Simulation summary

At the HSE level, Cs2CaCl4 (space group #139) shows a ΔHf of -2.33 eV atom⁻¹.
According to MACE-MPA-0 (machine-learned potential), Zr2Zn3 (space group #63) has a ΔHf of -0.27 eV atom⁻¹.